{"compound": "oxidation of the Ga–P bond in the GaP cluster model Ga(OH)₂(H₂O)-PH₂ by H₂O₂ in aqueous solution", "system": "no extra waters treated explicitly, 1 molar etchant, oxidation in multiple steps", "method": "PBE0-D3(BJ)/SMD//B3LYP-D4", "remark": "this method missed its lab check; includes the metal's uptake of water; the metal may hold too few waters", "ΔG(separated reactants → reactant complex) at 25 °C [kJ mol⁻¹]": 2.6, "Gibbs energy of the first transition state relative to the separated reactants (Ga-O forms, Ga-O breaks and H transfer, 25 °C) [kJ/mol]": 59.6, "Gibbs free energy of the first intermediate (bond intact, new non-water ligand on the metal) relative to the separated reactants at 25 °C [kJ mol⁻¹]": 6.6, "ΔG‡ of TS2 (3 H transfers) measured from the separated reactants at 25 °C [kJ mol⁻¹]": 75.1, "relative free energy of the bond-intact second intermediate bearing a new non-aqua ligand on the metal (25 °C, sum of isolated reactants set to zero) [kJ mol⁻¹]": 23.5, "ΔG of TS3 relative to separated reactants (P–O formation, Ga–P and O–O scission, H transfer, 25 °C) [kJ mol⁻¹]": 82.6}
{"compound": "aqueous cleavage of the Si-O bond of Si(CF₃)(OH)₂-OSiH₃ (a cluster model of a low-k film or a silane's monolayer) by water (helped by H₃PO₄)", "system": "3 extra explicit H2O, [etchant] = 1 M, associative pathway", "method": "LC-ωPBE-D3(BJ)/SMD//B3LYP-D4", "remark": "this method missed its lab check", "ΔG(separated reactants → reactant complex) at 25 °C [kJ mol⁻¹]": 11.6, "ΔG‡(TS1) vs. separated reactants (Si–O formation, 25 °C) [kJ mol⁻¹]": 43.5, "ΔG of the first intermediate (adduct) vs. separated reactants at 25 °C [kJ mol⁻¹]": 42.1, "ΔG‡ of TS2 (2 H transfers) measured from the separated reactants at 25 °C [kJ mol⁻¹]": 48.1, "free energy of intermediate 2 (an adduct) with respect to the isolated reactants at 25 °C [kJ mol⁻¹]": 43.0, "relative Gibbs energy of the third transition state (hydrogen transfer, 25 °C, separated reactants = 0) [kJ mol⁻¹]": 52.8}
{"compound": "aqueous-phase Si–N bond breaking by H₃PO₄ in silicon nitride modeled by the Si(NH₂)₂(OH)-NHSiH₃ cluster", "system": "no additional explicit waters, 1 M etchant, associative pathway", "method": "ωB97M-V/C-PCM//B3LYP-D4", "remark": "this method missed its lab check", "ΔG(separated reactants → reactant complex) at 25 °C [kJ mol⁻¹]": -16.5, "G_rel of the Si–O bond-forming, H-transfer transition state TS1 (25 °C, zero at separated reactants) [kJ mol⁻¹]": 5.4, "ΔG of the first intermediate (adduct) vs. separated reactants at 25 °C [kJ mol⁻¹]": -55.3, "free energy of intermediate 2 (an adduct) with respect to the isolated reactants at 25 °C [kJ mol⁻¹]": -42.2, "relative Gibbs energy of the third transition state (hydrogen transfer, 25 °C, separated reactants = 0) [kJ mol⁻¹]": -24.1, "Gibbs free energy change for forming the third intermediate (adduct) from the isolated reactants at 25 °C [kJ mol⁻¹]": -41.0}
{"compound": "aqueous cleavage of the Si-O bond of Si(OH)3-OB(OH)3⁻ (a cluster model of borosilicate glass) by H3PO4 with H3O⁺", "system": "associative route in 1 M pre-associated etchant with 3 extra explicit solvent waters", "method": "r2SCAN-D4/SMD//B3LYP-D4", "remark": "this method missed its lab check", "ΔG(separated reactants → reactant complex) at 25 °C [kJ mol⁻¹]": -47.2, "ΔG‡(TS1) vs. separated reactants (Si–O formation, 25 °C) [kJ mol⁻¹]": 11.4, "ΔG of the first intermediate (adduct) vs. separated reactants at 25 °C [kJ mol⁻¹]": 0.6, "G(TS2) − G(separated reactants) for H transfer at 25 °C [kJ mol⁻¹]": 6.1, "free energy of intermediate 2 (an adduct) with respect to the isolated reactants at 25 °C [kJ mol⁻¹]": 7.0, "ΔG(TS3, Si–O cleavage) vs. separated reactants at 25 °C [kJ mol⁻¹]": 9.6}
{"compound": "NH₃-promoted Si–N hydrolysis of the silicon nitride model cluster Si(NHSiH₃)₂(NH₂)-NH₂ in water", "system": "3 extra explicit H2O, [etchant] = 1 M, associative pathway", "method": "r2SCAN-D4/SMD//B3LYP-D4", "remark": "this method missed its lab check", "ΔG(separated reactants → reactant complex) at 25 °C [kJ mol⁻¹]": 17.3, "G_rel of the Si–O bond-forming, H-transfer transition state TS1 (25 °C, zero at separated reactants) [kJ mol⁻¹]": 54.4, "ΔG of the first intermediate (adduct) vs. separated reactants at 25 °C [kJ mol⁻¹]": 53.4, "free energy of intermediate 2 (an adduct) with respect to the isolated reactants at 25 °C [kJ mol⁻¹]": 1.1, "Gibbs free energy of the product complex relative to the separated reactants at 25 °C [kJ mol⁻¹]": -39.4}
{"compound": "the aqueous cleavage of the Ga-O bond of Ga(OH)2(H2O)-OGa(OH)2(H2O) (a cluster model of Ga2O3) by HF2⁻", "system": "3 further explicit waters, etchant at 1 mol/L, a path on which the metal first binds the new group", "method": "ωB97M-V/SMD//B3LYP-D4", "remark": "this method missed its lab check; includes the metal's uptake of water; the metal may hold too few waters; forms with a further bridge, which can be much lower, were left out", "ΔG(separated reactants → reactant complex) at 25 °C [kJ mol⁻¹]": -3.9, "ΔG‡(TS1) vs. separated reactants (Ga–F formation, 25 °C) [kJ mol⁻¹]": 4.5, "Gibbs free energy of the first intermediate (bond intact, new non-water ligand on the metal) relative to the separated reactants at 25 °C [kJ mol⁻¹]": -21.1}
{"compound": "cleavage of the Si–O bond by aqueous HF₂⁻ in the SiF₃-OSi(OH)₃ cluster model of SiO₂", "system": "no additional explicit waters, 1 M etchant, associative pathway", "method": "DLPNO-CCSD(T)/CBS//B3LYP-D4 plus ωB97M-V/SMD solvation", "remark": "this method missed its lab check; with so few waters the separated reactants lie too high, so the etchant seems too reactive", "ΔG(separated reactants → reactant complex) at 25 °C [kJ mol⁻¹]": -8.2, "G_rel of the Si–F bond-forming, H-transfer transition state TS1 (25 °C, zero at separated reactants) [kJ mol⁻¹]": 3.9, "ΔG of the first intermediate (adduct) vs. separated reactants at 25 °C [kJ mol⁻¹]": -32.9, "Gibbs free energy of TS2 (Si–F bond formation with H transfer) relative to the separated reactants at 25 °C [kJ mol⁻¹]": 33.5, "free energy of intermediate 2 (an adduct) with respect to the isolated reactants at 25 °C [kJ mol⁻¹]": -45.3, "ΔG(TS3, Si–O cleavage) vs. separated reactants at 25 °C [kJ mol⁻¹]": -42.1}
{"compound": "the aqueous cleavage of the Si-H bond of Si(OH)3-H by acid hydrolysis with H3O⁺", "system": "3 further explicit waters, etchant at 1 mol/L, associative path", "method": "LC-ωPBE-D3(BJ)/SMD//B3LYP-D4", "remark": "this method missed its lab check; probably too high, as the hydronium must stay beside the bond", "ΔG(separated reactants → reactant complex) at 25 °C [kJ mol⁻¹]": 30.7, "ΔG of the first intermediate (adduct) vs. separated reactants at 25 °C [kJ mol⁻¹]": 68.7, "free energy of intermediate 2 (an adduct) with respect to the isolated reactants at 25 °C [kJ mol⁻¹]": 66.6, "Gibbs energy of the third transition state relative to the separated reactants (Si-H breaks and 2 H transfers, 25 °C) [kJ/mol]": 122.7}
{"compound": "the aqueous cleavage of the Si-N bond of SiF3-NHSiF3 (a cluster model of silicon nitride) by HF with H3O⁺", "system": "3 further explicit waters, etchant at 1 mol/L, its parts already together, associative path", "method": "ωB97M-V/SMD//B3LYP-D4", "remark": "this method missed its lab check", "ΔG(separated reactants → reactant complex) at 25 °C [kJ mol⁻¹]": 28.8, "ΔG of the first intermediate (adduct) vs. separated reactants at 25 °C [kJ mol⁻¹]": 6.9, "G(TS2) − G(separated reactants) for H transfer at 25 °C [kJ mol⁻¹]": 23.0, "free energy of intermediate 2 (an adduct) with respect to the isolated reactants at 25 °C [kJ mol⁻¹]": -3.4, "ΔG(TS3, Si–N cleavage) vs. separated reactants at 25 °C [kJ mol⁻¹]": 1.8}
{"compound": "the aqueous cleavage of the Si-N bond of Si(NHSiH3)2(NH2)-NHSiH3 (a cluster model of silicon nitride) by F⁻ with NH4⁺", "system": "3 further explicit waters, etchant at 1 mol/L, its parts already together, associative path", "method": "r2SCAN-D4/SMD//B3LYP-D4", "remark": "this method missed its lab check", "ΔG(separated reactants → reactant complex) at 25 °C [kJ mol⁻¹]": 21.7, "ΔG‡(TS1) vs. separated reactants (Si–F formation, 25 °C) [kJ mol⁻¹]": 47.8, "ΔG of the first intermediate (adduct) vs. separated reactants at 25 °C [kJ mol⁻¹]": -13.7, "free energy of intermediate 2 (an adduct) with respect to the isolated reactants at 25 °C [kJ mol⁻¹]": 26.9, "relative Gibbs energy of the third transition state (hydrogen transfer, 25 °C, separated reactants = 0) [kJ mol⁻¹]": 31.6, "Gibbs free energy change for forming the third intermediate (adduct) from the isolated reactants at 25 °C [kJ mol⁻¹]": 16.9}
{"compound": "the aqueous cleavage of the Si-C bond of SiF3-CH2CH2SiH3 (a cluster model of SiC or SiCO) by HF", "system": "3 further explicit waters, etchant at 1 mol/L, associative path", "method": "ωB97M-V/SMD//B3LYP-D4", "remark": "this method missed its lab check", "ΔG(separated reactants → reactant complex) at 25 °C [kJ mol⁻¹]": 30.2, "Gibbs free energy of the first transition state (Si-F bond formation and 2 H transfers) relative to the separated reactants at 25 °C [kJ mol⁻¹]": 45.2, "ΔG(separated reactants → intermediate adduct) at 25 °C [kJ mol⁻¹]": 25.2, "Gibbs energy of the second transition state relative to the separated reactants (Si-O forms, Si-C breaks and 2 H transfers, 25 °C) [kJ/mol]": 136.6, "Gibbs free energy of the product complex relative to the separated reactants at 25 °C [kJ mol⁻¹]": -78.8}
{"compound": "the aqueous cleavage of the Ge-O bond of Ge(OH)3-OSiH3 (a cluster model of SiGe's oxide) by HF", "system": "4 further explicit waters, etchant at 1 mol/L, associative path", "method": "ωB97M-V/C-PCM//B3LYP-D4", "remark": "this method missed its lab check", "ΔG(separated reactants → reactant complex) at 25 °C [kJ mol⁻¹]": 31.2, "ΔG‡(TS1) vs. separated reactants (Ge–F formation, 25 °C) [kJ mol⁻¹]": 38.0, "ΔG of the first intermediate (adduct) vs. separated reactants at 25 °C [kJ mol⁻¹]": 28.6, "G(TS2) − G(separated reactants) for H transfer at 25 °C [kJ mol⁻¹]": 26.4, "free energy of intermediate 2 (an adduct) with respect to the isolated reactants at 25 °C [kJ mol⁻¹]": 22.3, "ΔG(TS3, Ge–O cleavage) vs. separated reactants at 25 °C [kJ mol⁻¹]": 26.8}
{"compound": "Si–N bond cleavage in Si(CH₃)(NH₂)₂-NHSiH₃ (SiCN cluster model) by HF₂⁻ and NH₄⁺ in aqueous solution", "system": "associative route in 1 M pre-associated etchant with 3 extra explicit solvent waters", "method": "LC-ωPBE-D3(BJ)/SMD//B3LYP-D4", "remark": "this method missed its lab check", "ΔG(separated reactants → reactant complex) at 25 °C [kJ mol⁻¹]": 0.1, "ΔG‡(TS1) vs. separated reactants (Si–F formation, 25 °C) [kJ mol⁻¹]": 26.2, "ΔG of the first intermediate (adduct) vs. separated reactants at 25 °C [kJ mol⁻¹]": -32.0, "G(TS2) − G(separated reactants) for H transfer at 25 °C [kJ mol⁻¹]": -19.8, "free energy of intermediate 2 (an adduct) with respect to the isolated reactants at 25 °C [kJ mol⁻¹]": -23.9, "Gibbs free energy of TS3 (Si-F bond formation) relative to the separated reactants at 25 °C [kJ mol⁻¹]": 0.7}
{"compound": "ethylenediamine-assisted hydrolysis of the Si–C bond in the low-k organosilicate cluster model Si(OSiH₃)₂(OH)–CH₃ in aqueous solution", "system": "3 extra explicit H2O, [etchant] = 1 M, associative pathway", "method": "LC-ωPBE-D3(BJ)/SMD//B3LYP-D4", "remark": "this method missed its lab check", "ΔG(separated reactants → reactant complex) at 25 °C [kJ mol⁻¹]": 10.3, "G_rel of the Si–O bond-forming, H-transfer transition state TS1 (25 °C, zero at separated reactants) [kJ mol⁻¹]": 57.7, "ΔG(separated reactants → intermediate adduct) at 25 °C [kJ mol⁻¹]": 45.8, "Gibbs free energy of TS2 (Si–C bond cleavage with H transfer) relative to the separated reactants at 25 °C [kJ mol⁻¹]": 160.1, "Gibbs free energy of the product complex relative to the separated reactants at 25 °C [kJ mol⁻¹]": -87.4}
{"compound": "Si–N bond cleavage in SiF₃-NHCH₃ (a cluster model of SiCN) by HF together with H₃O⁺ in aqueous solution", "system": "associative route in 1 M pre-associated etchant with 3 extra explicit solvent waters", "method": "PBE0-D3(BJ)/SMD//B3LYP-D4", "remark": "this method missed its lab check", "ΔG(separated reactants → reactant complex) at 25 °C [kJ mol⁻¹]": 35.2, "ΔG of the first intermediate (adduct) vs. separated reactants at 25 °C [kJ mol⁻¹]": -25.2, "free energy of intermediate 2 (an adduct) with respect to the isolated reactants at 25 °C [kJ mol⁻¹]": -63.5, "free energy of the third transition state (Si-N bond breaking with hydrogen transfer) with respect to the isolated reactants at 25 °C [kJ mol⁻¹]": 11.5, "Gibbs free energy of the product complex relative to the separated reactants at 25 °C [kJ mol⁻¹]": -105.7}
{"compound": "the aqueous cleavage of the Si-Si bond of Si(OH)3-SiH2BH3⁻ (a cluster model of boron-doped silicon) by OH⁻", "system": "3 further explicit waters, etchant at 1 mol/L, associative path", "method": "PBE0-D3(BJ)/SMD//B3LYP-D4", "remark": "this method missed its lab check; continuum solvation is poor at so high a charge", "ΔG(separated reactants → reactant complex) at 25 °C [kJ mol⁻¹]": -4.3, "ΔG‡(TS1) vs. separated reactants (Si–O formation, 25 °C) [kJ mol⁻¹]": 54.8, "ΔG(separated reactants → intermediate adduct) at 25 °C [kJ mol⁻¹]": 44.4, "G_TS2 − ΣG(isolated reactants) at 25 °C (cleavage of the Si–Si bond and transfer of H) [kJ mol⁻¹]": 80.2, "Gibbs free energy of the product complex relative to the separated reactants at 25 °C [kJ mol⁻¹]": -100.9}
{"compound": "the aqueous cleavage of the Si-N bond of Si(NHSiH3)(OH)2-NHSiH3 (a cluster model of silicon nitride) by HF with H3PO4", "system": "3 further explicit waters, etchant at 1 mol/L, its parts already together, associative path", "method": "ωB97M-V/SMD//B3LYP-D4", "remark": "this method missed its lab check", "ΔG(separated reactants → reactant complex) at 25 °C [kJ mol⁻¹]": 16.4, "G_rel of the Si–F bond-forming, H-transfer transition state TS1 (25 °C, zero at separated reactants) [kJ mol⁻¹]": 38.5, "ΔG(separated reactants → intermediate adduct) at 25 °C [kJ mol⁻¹]": -7.4, "Gibbs free energy of TS2 (Si–N bond cleavage) relative to the separated reactants at 25 °C [kJ mol⁻¹]": -0.7, "Gibbs free energy of the product complex relative to the separated reactants at 25 °C [kJ mol⁻¹]": -50.6}
{"compound": "the aqueous cleavage of the Si-N bond of Si(CH3)2(NH2)-NHSiH3 (a cluster model of SiCN) by HF with H3PO4", "system": "3 further explicit waters, etchant at 1 mol/L, its parts already together, associative path", "method": "ωB97M-V/SMD//B3LYP-D4", "remark": "this method missed its lab check", "ΔG(separated reactants → reactant complex) at 25 °C [kJ mol⁻¹]": -25.4, "G_rel of the Si–F bond-forming, H-transfer transition state TS1 (25 °C, zero at separated reactants) [kJ mol⁻¹]": 3.8, "ΔG of the first intermediate (adduct) vs. separated reactants at 25 °C [kJ mol⁻¹]": -22.0, "free energy of intermediate 2 (an adduct) with respect to the isolated reactants at 25 °C [kJ mol⁻¹]": -44.9, "Gibbs free energy of the product complex relative to the separated reactants at 25 °C [kJ mol⁻¹]": -52.2}
{"compound": "splitting of the silicon–nitrogen bond of SiF₂-NH in the SiF₂NH(SiH₂NH) ring, a molecular model of silicon nitride, on reaction with HF in water", "system": "3 extra explicit H2O, [etchant] = 1 M, associative pathway", "method": "ωB97M-V/SMD//B3LYP-D4", "remark": "this method missed its lab check", "ΔG(separated reactants → reactant complex) at 25 °C [kJ mol⁻¹]": 31.2, "G_rel of the Si–F bond-forming, H-transfer transition state TS1 (25 °C, zero at separated reactants) [kJ mol⁻¹]": 32.4, "ΔG of the first intermediate (adduct) vs. separated reactants at 25 °C [kJ mol⁻¹]": 18.6, "free energy of intermediate 2 (an adduct) with respect to the isolated reactants at 25 °C [kJ mol⁻¹]": -75.2, "Gibbs free energy of the product complex relative to the separated reactants at 25 °C [kJ mol⁻¹]": -138.4}
{"compound": "H₃O⁺-assisted cleavage of the Si–N bond of Si(NH₂)(OH)₂-N(SiH₃)₂ (a Si3N4 model cluster) by H₃PO₄ in water", "system": "associative route in 1 M pre-associated etchant with 3 extra explicit solvent waters", "method": "PBE0-D3(BJ)/SMD//B3LYP-D4", "remark": "this method missed its lab check", "ΔG(separated reactants → reactant complex) at 25 °C [kJ mol⁻¹]": -20.4, "ΔG‡(TS1) vs. separated reactants (Si–O formation, 25 °C) [kJ mol⁻¹]": -1.2, "ΔG of the first intermediate (adduct) vs. separated reactants at 25 °C [kJ mol⁻¹]": -25.6, "ΔG‡ of TS2 (2 H transfers) measured from the separated reactants at 25 °C [kJ mol⁻¹]": 10.9, "free energy of intermediate 2 (an adduct) with respect to the isolated reactants at 25 °C [kJ mol⁻¹]": -22.3, "ΔG(TS3, Si–N cleavage) vs. separated reactants at 25 °C [kJ mol⁻¹]": -12.0}
{"compound": "Si(OH)₃-N(SiH₃)₂ + H₂O₂ (O-O intact) in aqueous solution, Si-N bond cleavage (silicon nitride cluster model)", "system": "3 extra explicit H2O, [etchant] = 1 M, associative pathway", "method": "ωB97M-V/SMD//B3LYP-D4", "remark": "this method missed its lab check", "ΔG(separated reactants → reactant complex) at 25 °C [kJ mol⁻¹]": 17.9, "ΔG of the first intermediate (adduct) vs. separated reactants at 25 °C [kJ mol⁻¹]": 80.2, "G(TS2) − G(separated reactants) for H transfer at 25 °C [kJ mol⁻¹]": 102.1, "free energy of intermediate 2 (an adduct) with respect to the isolated reactants at 25 °C [kJ mol⁻¹]": 49.4, "ΔG(TS3, Si–N cleavage) vs. separated reactants at 25 °C [kJ mol⁻¹]": 52.4, "Gibbs free energy of the product complex relative to the separated reactants at 25 °C [kJ mol⁻¹]": 15.5}
{"compound": "aqueous cleavage of the Si-O bond of Si-OH at a corner of the cube Si8O12, whose other corners bear H (a cluster model of SiO2) by acid hydrolysis with H3O⁺", "system": "3 extra explicit H2O, [etchant] = 1 M, associative pathway", "method": "LC-ωPBE-D3(BJ)/SMD//B3LYP-D4", "remark": "this method missed its lab check; probably too high, as the hydronium must stay beside the bond", "ΔG(separated reactants → reactant complex) at 25 °C [kJ mol⁻¹]": 34.9, "Gibbs free energy of the first transition state (Si-O bond formation and 2 H transfers) relative to the separated reactants at 25 °C [kJ mol⁻¹]": 88.3, "ΔG(separated reactants → intermediate adduct) at 25 °C [kJ mol⁻¹]": 82.4, "relative Gibbs energy of TS2 at 25 °C (Si-O cleavage and 2 H transfers, separated reactants set to zero) [kJ mol⁻¹]": 92.5, "Gibbs free energy of the product complex relative to the separated reactants at 25 °C [kJ mol⁻¹]": 36.0}
{"compound": "the aqueous cleavage of the Ge-H bond of Ge(SiH3)3-H (a cluster model of SiGe) by HF2⁻ with NH4⁺", "system": "3 further explicit waters, etchant at 1 mol/L, its parts already together, direct path with no adduct", "method": "r2SCAN-D4/SMD//B3LYP-D4", "remark": "this method missed its lab check", "ΔG(separated reactants → reactant complex) at 25 °C [kJ mol⁻¹]": 25.6, "Gibbs energy of the transition state relative to the separated reactants (2 Ge-F bonds form, Ge-H breaks and H transfer, 25 °C) [kJ/mol]": 125.0, "Gibbs free energy of the product complex relative to the separated reactants at 25 °C [kJ mol⁻¹]": 24.6}
{"compound": "cleavage by OH⁻ with N(CH₃)₄⁺ of the Si–N bond of Si(OSiH₃)₃–NHSiH₃, a silicon oxynitride cluster, in aqueous medium", "system": "associative route in 1 M pre-associated etchant with 3 extra explicit solvent waters", "method": "ωB97M-V/C-PCM//B3LYP-D4", "remark": "this method missed its lab check", "ΔG(separated reactants → reactant complex) at 25 °C [kJ mol⁻¹]": 24.3, "ΔG‡(TS1) vs. separated reactants (Si–O formation, 25 °C) [kJ mol⁻¹]": 33.1, "ΔG(separated reactants → intermediate adduct) at 25 °C [kJ mol⁻¹]": -13.8, "relative Gibbs energy of TS2 at 25 °C (Si-N cleavage and 2 H transfers, separated reactants set to zero) [kJ mol⁻¹]": 37.5, "Gibbs free energy of the product complex relative to the separated reactants at 25 °C [kJ mol⁻¹]": -44.5}
{"compound": "aqueous acid attack by H₃O⁺ on cluster-modeled GaN (GaCl₂(H₂O)-NH₂) with hydrolytic Ga-N bond rupture", "system": "with 3 extra water molecules treated explicitly, 1 mol L⁻¹ etchant, via hydrolysis", "method": "PBE0-D3(BJ)/SMD//B3LYP-D4", "remark": "this method missed its lab check; includes the metal's uptake of water; the metal may hold too few waters", "ΔG(separated reactants → reactant complex) at 25 °C [kJ mol⁻¹]": 21.8}
{"compound": "aqueous cleavage of the Si-H bond of SiH2(CH3)-H (a cluster model of hydrogen-rich SiC or SiCO) by F⁻", "system": "3 extra explicit H2O, [etchant] = 1 M, associative pathway", "method": "ωB97M-V/C-PCM//B3LYP-D4", "remark": "this method missed its lab check", "ΔG(separated reactants → reactant complex) at 25 °C [kJ mol⁻¹]": 36.9, "ΔG‡(TS1) vs. separated reactants (Si–F formation, 25 °C) [kJ mol⁻¹]": 70.4, "ΔG(separated reactants → intermediate adduct) at 25 °C [kJ mol⁻¹]": 60.5, "Gibbs free energy of TS2 (Si–H bond cleavage with H transfer) relative to the separated reactants at 25 °C [kJ mol⁻¹]": 105.8, "Gibbs free energy of the product complex relative to the separated reactants at 25 °C [kJ mol⁻¹]": -24.0}
{"compound": "cleavage of the Hf–O bond by aqueous HF₂⁻ in the Hf(OH)₃-OHf(OH)₃ cluster model of HfO₂", "system": "with 3 extra explicit water molecules and 1 M etchant, route where the new group first attaches to the metal", "method": "r2SCAN-D4/SMD//B3LYP-D4", "remark": "this method missed its lab check; includes the metal's uptake of water; the metal may hold too few waters; forms with a further bridge, which can be much lower, were left out", "ΔG(separated reactants → reactant complex) at 25 °C [kJ mol⁻¹]": -86.2, "G_rel of the Hf–F bond-forming, H-transfer transition state TS1 (25 °C, zero at separated reactants) [kJ mol⁻¹]": -75.0, "Gibbs free energy of the first intermediate (bond intact, new non-water ligand on the metal) relative to the separated reactants at 25 °C [kJ mol⁻¹]": -136.9, "G(TS2) − ΣG(isolated reactants) for the Hf–F bond-forming step at 25 °C [kJ mol⁻¹]": -106.1, "relative free energy of the bond-intact second intermediate bearing a new non-aqua ligand on the metal (25 °C, sum of isolated reactants set to zero) [kJ mol⁻¹]": -175.9, "ΔG(TS3, Hf–O cleavage) vs. separated reactants at 25 °C [kJ mol⁻¹]": -119.3}
{"compound": "the aqueous cleavage of the Sn-O bond of Sn(CH3)(OH)2-OSn(OH)2CH3 (a cluster model of a tin-oxo resist) by H3PO4", "system": "3 further explicit waters, etchant at 1 mol/L, a path on which the metal first binds the new group", "method": "r2SCAN-D4/SMD//B3LYP-D4", "remark": "this method missed its lab check; includes the metal's uptake of water; the metal may hold too few waters; forms with a further bridge, which can be much lower, were left out", "ΔG(separated reactants → reactant complex) at 25 °C [kJ mol⁻¹]": -56.0, "ΔG‡(TS1) vs. separated reactants (Sn–O formation, 25 °C) [kJ mol⁻¹]": -30.3, "ΔG(INT) relative to isolated reactants (bond unbroken, new metal-bound group other than H₂O, T = 25 °C) [kJ mol⁻¹]": -63.3, "Gibbs free energy of the product complex relative to the separated reactants at 25 °C [kJ mol⁻¹]": -53.4}
{"compound": "acid-assisted hydrolytic rupture of the Si–F bond in Si(SiH₃)₃–F (a cluster mimicking halogen-etched silicon) by the H₃O⁺ ion in aqueous media", "system": "2 additional explicit water molecules, 1 M etchant, direct pathway without adduct formation", "method": "LC-ωPBE-D3(BJ)/SMD//B3LYP-D4", "remark": "this method missed its lab check; probably too high, as the hydronium must stay beside the bond", "ΔG(separated reactants → reactant complex) at 25 °C [kJ mol⁻¹]": 31.6, "free-energy barrier from the separated reactants for Si–O bond formation and Si–F bond cleavage with hydrogen transfer at 25 °C [kJ mol⁻¹]": 75.3, "Gibbs free energy of the product complex relative to the separated reactants at 25 °C [kJ mol⁻¹]": 63.6}
{"compound": "the aqueous cleavage of the Si-O bond of SiF3-OGa(OH)2(H2O) (a cluster model of a silicate of Ga) by F⁻", "system": "3 further explicit waters, etchant at 1 mol/L, associative path", "method": "LC-ωPBE-D3(BJ)/SMD//B3LYP-D4", "remark": "this method missed its lab check; includes the metal's uptake of water; the metal may hold too few waters; forms with a further bridge, which can be much lower, were left out", "ΔG(separated reactants → reactant complex) at 25 °C [kJ mol⁻¹]": -6.7, "ΔG‡(TS1) vs. separated reactants (Si–F formation, 25 °C) [kJ mol⁻¹]": 11.3, "ΔG of the first intermediate (adduct) vs. separated reactants at 25 °C [kJ mol⁻¹]": -28.4, "G(TS2) − G(separated reactants) for H transfer at 25 °C [kJ mol⁻¹]": -16.4, "free energy of intermediate 2 (an adduct) with respect to the isolated reactants at 25 °C [kJ mol⁻¹]": -22.2, "Gibbs free energy of TS3 (Si-O bond formation) relative to the separated reactants at 25 °C [kJ mol⁻¹]": -1.0}
{"compound": "wet-etch step in which HCl in water breaks the Ge-O bond of the GeO₂ cluster model Ge(OGeH₃)₂(OH)-OGeH₃", "system": "associative route in 1 M pre-associated etchant with 3 extra explicit solvent waters", "method": "PBE0-D3(BJ)/SMD//B3LYP-D4", "remark": "this method missed its lab check", "ΔG(separated reactants → reactant complex) at 25 °C [kJ mol⁻¹]": 2.4, "G_rel of the Ge–Cl bond-forming, H-transfer transition state TS1 (25 °C, zero at separated reactants) [kJ mol⁻¹]": 23.7, "ΔG of the first intermediate (adduct) vs. separated reactants at 25 °C [kJ mol⁻¹]": 19.9, "free energy of intermediate 2 (an adduct) with respect to the isolated reactants at 25 °C [kJ mol⁻¹]": 20.3, "Gibbs free energy of TS2 (Ge–O bond cleavage) relative to the separated reactants at 25 °C [kJ mol⁻¹]": 30.1, "Gibbs free energy of the product complex relative to the separated reactants at 25 °C [kJ mol⁻¹]": 12.3}
{"compound": "the aqueous cleavage of the Ge-Si bond of Ge(SiH3)(OH)2-SiH3 (a cluster model of SiGe) by OH⁻", "system": "2 further explicit waters, etchant at 1 mol/L, associative path", "method": "ωB97M-V/SMD//B3LYP-D4", "remark": "this method missed its lab check", "ΔG(separated reactants → reactant complex) at 25 °C [kJ mol⁻¹]": 6.5, "G_rel of the Ge–O bond-forming, H-transfer transition state TS1 (25 °C, zero at separated reactants) [kJ mol⁻¹]": 17.4, "ΔG of the first intermediate (adduct) vs. separated reactants at 25 °C [kJ mol⁻¹]": 13.7, "Gibbs free energy of TS2 (Ge–Si bond cleavage) relative to the separated reactants at 25 °C [kJ mol⁻¹]": 56.6, "free energy of intermediate 2, with the bond cleaved and a new group on the centre, relative to the isolated reactants at 25 °C [kJ mol⁻¹]": 52.2, "relative Gibbs energy of the third transition state (hydrogen transfer, 25 °C, separated reactants = 0) [kJ mol⁻¹]": 64.2}